DFT results

| Crystal | Symmetry | System | Method | μ(Sn) at the transition state [μ_B] | Relaxation volume at the saddle point [Å^3] | Nearest tin-titanium distance at the transition state [Å] | Nearest tin-nitrogen distance at the transition state [Å] |
|---|---|---|---|---|---|---|---|
| Ti2N | P4_2/mnm, #136 | Sn diffusing by the vacancy mechanism, substituting for Ti, as a complex with a vacant Ti site | r2SCAN meta-GGA | 0.0 | 4.9 | 2.63 | 2.66 |